Calculated properties

## Ni3In3Sn2 in Pm, on the lattice of Ni3Ag3Sn2
PBEsol results
density of states N(E) averaged over approximately EF ± 0.2 eV: 0.453 states/eV per atom

## CaSc2TiO6 in Imm2
PBEsol results
low-frequency dielectric constant: 28

## PtS2 in P-3m1, ε = +1.6% along [1-100], all other strain components zero
PBE+D3(BJ) results
computed bandgap: 0.0 eV
experiment: unstrained PtS2 (P-3m1): band gap = 0.95 eV (layer-type structure)

## Sc3Ga5BAl3N12 in P31m, -2% biaxial strain in the (10-10) plane
r2SCAN results
mean atomic volume: 11 Å3/atom